According to HSE06+D3(BJ), a sheet of SnAs [R3m] (3 layers) has a calculated band gap of 0.63 eV.

According to DFT-PBEsol, a neutral vacancy on the arsenic sublattice (next to 2 Al, 1 Ga and 1 In) in ordered In0.375Ga0.25Al0.375As [No. 16] (32-atom cell, from the pure elements) has a formation energy of 2.94 eV.

According to SCAN+rVV10, a neutral vacancy on the fluorine sublattice (1-fold site) in Tl2PdF5 [No. 123] (32-atom cell) has a density of states within about 0.4 eV of the Fermi level of 0.160 states/eV per atom.

According to DFT-r2SCAN, Mo2Ba4SO7 [No. 12] has a calculated band gap of 0.00 eV.

At the N12 level, SnInAg2Au8 [No. 12] shows a formation energy of -0.10 eV/atom.

According to r2SCAN+D3(BJ), bismuth replacing tantalum (site 1 of 2) in 4Hb-TaSe2 [No. 194] (1 in 16) (remark: doubtful: the cells may differ in a second way, such as a distortion that only some of them made, so their differences needn't come from the stated change) has a density of states within about 0.4 eV of the Fermi level of 0.462 states/eV per atom.

At the DFT (LDA) level, OsFeSrO6 [No. 149] (remark: doubtful) shows a net magnetic moment of 0.01 μB/atom.

According to r2SCAN+rVV10, ZrSnS3Se [Pm] has a volume of 23.9 Å³/atom.